crystal, system, functional, remark, ¹⁷O quadrupolar coupling constant C_Q [MHz]
amorphous InGaZnO4 of low density (4.75 g/cm³), "O atom (bonded to 1 In and 3 Zn; 3.92 Å from the defect) at interstitial H (charge -1; as H on metal; nearest metals Zn at 1.6 Å, In at 2.1 Å, Zn at 2.1 Å, Ga at 3.0 Å and In at 3.2 Å)", HSE06 on r2SCAN geometries, such values missed their lab check; a learned potential made the glass; usually not the lowest form at this charge, 2.40